Simulation summary

CoFe5GeMn (Pm, #6) by hybrid DFT (HSE06) => calculated VBM–CBM gap 0.00 eV
NbPt3Rh, slab cut parallel to the (001) plane, ~8 Å thick ({110} of the parent tetragonal lattice), outermost Nb replaced by Ti by DFT (r2SCAN) => calculated VBM–CBM gap 0.00 eV
KCNSe (P21/c), (010) surface, 11.2 Å film by HSE12 => calculated VBM–CBM gap 4.92 eV
GaPdY2 (110) surface (P4/mmm, #123), 4.9 Å thin film by HISS => calculated VBM–CBM gap 0.00 eV
Ca4PSn (P4/mmm, #123) by HISS+SOC => calculated VBM–CBM gap 0.00 eV
IrPt3Si4Sr4 (I-42m, #121) by DFT (PBEsol) => calculated VBM–CBM gap 0.00 eV
Ba2CaSr (110) surface (P4mm, #99), 16.9 Å thin film by HISS+SOC => calculated VBM–CBM gap 0.00 eV
Ag2AsIn4PTe4 (C222, #21) by hybrid DFT (HSE06) => calculated VBM–CBM gap 0.59 eV
Fe2NiTe2 (Ibam) by HSE06+D3(BJ) => calculated VBM–CBM gap 0.00 eV
BaCaTe4 (P4/nbm), (100) surface, 3.4 Å film by GW (G0W0 from PBEsol) => calculated VBM–CBM gap 2.83 eV
BCCoGd (Cc, #9) by PBEsol+DMFT (remark: 4f levels left out) => calculated VBM–CBM gap 0.00 eV
Rh2Y2Zn (100) surface (Immm, #71), 10.2 Å thin film by HISS => calculated VBM–CBM gap 0.00 eV